DFT results

We ran HSE06 + SOC on electrons in half-Heusler TiPtSn in F-43m and found that its Seebeck coefficient at 600 K (doping 1e+18 per cm³) is -724 μV/K, its Seebeck coefficient at 600 K (doping 1e+19 per cm³) is -526 μV/K, its Seebeck coefficient at 600 K (doping 1e+20 per cm³) is -329 μV/K and its Seebeck coefficient at 600 K (doping 1e+21 per cm³) is -154 μV/K.